DFT results

GGA-PBEsol predicts that ZnBaAsF (space group P4/nmm) has an elastic constant C11 of 115.1 GPa, an elastic constant C12 of 25.79 GPa, an elastic constant C13 of 38.93 GPa, an elastic constant C33 of 74.10 GPa and a Poisson's ratio (Hill average) of 0.323.

PET-OMat-S (machine-learned potential) predicts that BiCdSbTe (space group R3m) has an elastic constant C11 of 38.38 GPa, an elastic constant C12 of 20.96 GPa, an elastic constant C13 of 18.13 GPa, an elastic constant C33 of 31.83 GPa and an elastic constant C44 of -5.86 GPa.

r²SCAN predicts that RhCs₃F₆ (space group R3̄) has an elastic constant C11 of 44.92 GPa, an elastic constant C12 of 31.75 GPa, an elastic constant C13 of 26.95 GPa, an elastic constant C33 of 44.36 GPa and an elastic constant C44 of 9.91 GPa.

MACE-MPA-0 (machine-learned potential) gives CuInAu2Sn2 (space group R3m) an elastic constant C11 of 79.92 GPa, an elastic constant C12 of 58.68 GPa, an elastic constant C13 of 54.26 GPa, an elastic constant C33 of 78.54 GPa and an elastic constant C44 of 1.42 GPa.

SevenNet-l3i5 (machine-learned potential) gives NaLiO2 (space group P-6m2) an elastic constant C11 of -122.9 GPa, an elastic constant C12 of 359.0 GPa, an elastic constant C13 of -2.73 GPa, an elastic constant C33 of 105.2 GPa and an elastic constant C44 of -9.51 GPa.

SevenNet-l3i5 (machine-learned potential) predicts that InRb₂Br₅ (space group P4/mmm) has an elastic constant C11 of 16.08 GPa, an elastic constant C12 of 1.37 GPa, an elastic constant C13 of 4.27 GPa, an elastic constant C33 of 33.03 GPa, an elastic constant C44 of -0.66 GPa and a highest zone-centre vibration of the computed cell of 175.4 cm⁻¹.

r²SCAN+rVV10 gives SnPtO (space group P3m1) (remark: doubtful: the cell is unstable against strain in DFT) an elastic constant C11 of 145.5 GPa, an elastic constant C12 of 126.7 GPa, an elastic constant C13 of 53.13 GPa, an elastic constant C33 of 76.66 GPa and an elastic constant C44 of -28.09 GPa.

MACE-MPA-0 (machine-learned potential) gives OsSrNa₂O₆ (space group Fm3̄m) an elastic constant C11 of 161.6 GPa, an elastic constant C12 of 23.63 GPa and an elastic constant C44 of -1165 GPa.

MACE-MPA-0 (machine-learned potential) gives SnZn₆Nb (space group P4/mmm) an elastic constant C11 of 133.4 GPa, an elastic constant C12 of 79.50 GPa, an elastic constant C13 of 58.06 GPa, an elastic constant C33 of 114.7 GPa and an elastic constant C44 of -11.37 GPa.

SevenNet-0 (machine-learned potential) gives RbLi2TeF (space group P4/mmm) an elastic constant C11 of 45.15 GPa, an elastic constant C12 of 44.99 GPa, an elastic constant C13 of 9.82 GPa, an elastic constant C33 of 62.94 GPa and an elastic constant C44 of 5.95 GPa.

MACE-MPA-0 (machine-learned potential) predicts that CsNCO (space group R3m) has an elastic constant C11 of 14.02 GPa, an elastic constant C12 of 18.05 GPa, an elastic constant C13 of 20.54 GPa, an elastic constant C33 of 39.86 GPa and an elastic constant C44 of 3.98 GPa.

HSE predicts that GaBiAg₂S₄ (space group I4̄) (remark: doubtful: the cell is unstable against strain in DFT) has an elastic constant C11 of 62.36 GPa, an elastic constant C12 of 46.74 GPa, an elastic constant C13 of 48.24 GPa, an elastic constant C33 of 68.60 GPa and an elastic constant C44 of -7.31 GPa.

MACE-MPA-0 (machine-learned potential) gives Sn₃AgSr (space group I4mm) an elastic constant C11 of 43.25 GPa, an elastic constant C12 of 43.76 GPa, an elastic constant C13 of 39.96 GPa, an elastic constant C33 of 52.97 GPa and an elastic constant C44 of 7.88 GPa.

PET-OMat-S (machine-learned potential) predicts that Ti₅Rh₄Cu (space group P4/mmm) (remark: doubtful: the cell is unstable against strain in DFT) has an elastic constant C11 of 140.3 GPa, an elastic constant C12 of 215.9 GPa, an elastic constant C13 of 152.0 GPa, an elastic constant C33 of 189.1 GPa and an elastic constant C44 of 52.42 GPa.

PET-OMAD-S (machine-learned potential) gives SnCdSeTe (space group R3m) an elastic constant C11 of 42.14 GPa, an elastic constant C12 of 23.51 GPa, an elastic constant C13 of 16.55 GPa, an elastic constant C33 of 42.95 GPa and an elastic constant C44 of -14.10 GPa.

PET-OMat-S (machine-learned potential) gives AuLi₂Cl (space group Fm3̄m) (remark: doubtful: the cell is unstable against strain in DFT) an elastic constant C11 of 81.26 GPa, an elastic constant C12 of 6.13 GPa and an elastic constant C44 of -7.67 GPa.

GAM gives Al₂CuNaO₄ (space group R3̄m) (1/1 superlattice) an elastic constant C11 of 280.7 GPa, an elastic constant C12 of 113.7 GPa, an elastic constant C13 of 46.38 GPa, an elastic constant C33 of 245.7 GPa, an elastic constant C44 of -489.5 GPa and a median energy of the optical transitions of 9.164 eV.

SevenNet-l3i5 (machine-learned potential) predicts that TiPtGe (space group P-6m2) has an elastic constant C11 of 146.4 GPa, an elastic constant C12 of 268.9 GPa, an elastic constant C13 of 97.94 GPa, an elastic constant C33 of 158.5 GPa and an elastic constant C44 of 34.83 GPa.

PET-OMAD-S (machine-learned potential) gives TiZrIn₂ (space group P4mm) (remark: doubtful: the cell is unstable against strain in DFT) an elastic constant C11 of 132.4 GPa, an elastic constant C12 of 32.35 GPa, an elastic constant C13 of 54.97 GPa, an elastic constant C33 of 110.3 GPa and an elastic constant C44 of -335.9 GPa.

AM05 gives In₂LaO₄I (space group P4/mmm) (remark: doubtful: the cell is unstable against strain in DFT) an elastic constant C11 of 163.2 GPa, an elastic constant C12 of 74.70 GPa, an elastic constant C13 of 20.17 GPa, an elastic constant C33 of 69.55 GPa and an elastic constant C44 of -38.13 GPa.

HSE06+D3(BJ) predicts that BaSe₂O₆ (space group R3) has an elastic constant C11 of 20.36 GPa, an elastic constant C12 of 12.43 GPa, an elastic constant C13 of -3.61 GPa, an elastic constant C33 of 12.56 GPa, an elastic constant C44 of 0.31 GPa and a highest zone-centre vibration of the computed cell of 942.0 cm⁻¹.

PET-MAD-S 1.6 (machine-learned potential) gives AuRaOF (space group P4/nmm) (remark: doubtful: it relaxed to a cell whose proportions differ from the given one's by over 8%) an elastic constant C11 of 138.7 GPa, an elastic constant C12 of 119.6 GPa, an elastic constant C13 of 40.95 GPa, an elastic constant C33 of 170.5 GPa and an elastic constant C44 of -5.28 GPa.

HSE gives Y2ZnFe3 (space group R-3m) (remark: doubtful) an elastic constant C11 of 37.74 GPa, an elastic constant C12 of 77.12 GPa, an elastic constant C13 of 50.75 GPa, an elastic constant C33 of 122.8 GPa and an elastic constant C44 of -66.61 GPa.

HSE gives NaBrF₂ (space group P6₃/mmc) (remark: doubtful: the cell is unstable against strain in DFT) an elastic constant C11 of 36.89 GPa, an elastic constant C12 of 12.74 GPa, an elastic constant C13 of 18.87 GPa, an elastic constant C33 of 71.36 GPa and an elastic constant C44 of -2.76 GPa.